{"compound": "interstitial H in amorphous InGaZnO4 (cooled at 3 K/ps)", "system": "168-atom sample no. 1", "method": "DFT (r2SCAN)", "remark": "a learned potential made the glass; not checked against measurements; the RPA puts such levels lower in energy", "depth of the (+1/-1) level below the conduction band edge with each charge state at its most stable site and only the hydride counted at -1 [eV]": -1.09, "EC − ε(+1/-1) with each charge state at its lowest-energy site [eV]": -0.81}